Computed values

Formula; Symmetry; Case; Theory; Aluminum-27 nuclear quadrupole coupling eQV_zz/h [MHz]; η; Site spin magnetisation (Voronoi-cell integration) [electrons]; Atomic s spin population ρ_s (PAW sphere) [electrons]; Site-projected net spin of p character (PAW sphere) [electrons]; Integrated d spin density inside the atomic PAW sphere [electrons]
alpha-alumina; R-3c; Zr–La complex (ZrAl–LaAl), charge -1, spin 1, about C1 symmetry, nucleus: Al with 6 O at 1.85 to 2.01 Å, 3.47 Å from the atom with the most spin; HSE06; -5.95; 0.43; 0.003; 0.002; 0.001; 0.001
2H-aluminum nitride; -; vacancy–Si complex (VAl–SiAl), charge -1, spin 1/2, about C1 symmetry, nucleus: Al with 4 N at 1.89 to 1.90 Å, 4.62 Å from the atom with the most spin; HSE06; 1.70; 0.34; 0.004; 0.001; 0.002; 0.001